Zr2PdSi2 (C2/m) by DFT-LDA (remark: doubtful: it includes the strain energy of another functional's geometry) -> ΔH_f -1.0 eV atom⁻¹
ReRuFeAl (F-43m), on the lattice of MnRuFeAl by DFT (PBEsol) -> calculated energy band gap 0.0 eV
Sr2Rh2GeSi (P4mm), -1% (001) biaxial strain by r2SCAN meta-GGA -> atomic volume 25 Å³/atom
TiNi6As (P4/mmm) by DFT (PBEsol) -> atomic volume 11 Å³/atom